First-principles data

magnesium oxide (MgO), C-for-O substitution, charge +2, spin 1, about C2v symmetry, nucleus: Mg with 6 O at 2.02 to 2.38 Å, 3.18 Å from the atom with the most spin, mean of 2 alike
functional: DD-PBE0 on HSE06 geometries
remark: this charge is never the stable one
magnesium-25 quadrupole coupling constant eQV_zz/h: 7.03 MHz
∫(ρ↑ − ρ↓) dV over the atom's Voronoi cell: 0.006 electrons